Simulation summary

Ho2AlGe2 (space group Immm) | r2SCAN | density: 8.00 g/cm³ | energy above competing phases: 8 meV/atom | states at Fermi level: 0.48 per eV per atom
Co5Ge (space group P-3m1), (01-12) surface plane | r2SCAN | surface energy: 1.89 J/m²
Zn2Be3Te5 (space group Cmc2_1), (110) surface plane | r2SCAN | surface energy: 0.30 J/m²
BeAs2O6 (space group C2/c) | r2SCAN+rVV10 | density-of-states mass of the electrons: 0.55 mₑ | density-of-states mass of the holes: 3.97 mₑ | electrons' least distance to the next band, among the states near their edge: 0.77 eV | electron mass in the lightest direction: 0.52 mₑ | electron mass in the heaviest direction: 0.63 mₑ | distance from the electrons' edge to the other spin's: 0.00 eV